Calculated properties

Na4Zn3Sb2O10 in Cm, monoclinic; r²SCAN; volume: 11.9 Å³/atom